Crystal; Symmetry; Method; Computed smallest valence-to-conduction band separation at the same k-point [eV]; Computed band gap with SOC [eV]
Ba(OH)Br (barium hydroxide bromide); Pnma, no. 62; HSE06; 5.75; 5.67